DFT results

Within r2SCAN+rVV10, K2NiVCl6 [I4/m] is found to have a magnetic moment of 0.0 μB/atom.

MgTiN2 [R-3m] was studied in DFT-r2SCAN, where its magnetic moment equals 0.0 μB/atom.

Within DFT-r2SCAN, the potassium magnesium nickel fluoride KMgNiF7 [P-1] is found to have a magnetic moment of 0.0 μB/atom.

PrRuSi2 [P21/m] was studied in DFT-PBE (remark: 4f moments left out), where its magnetic moment equals 0.0 μB/atom.